Simulation summary

Task: estimate the DFT (PBE) result for BaSbCl (Cc) (+1.5% [010] uniaxial strain).
Answer: average volume per atom 38.4 Å³ per atom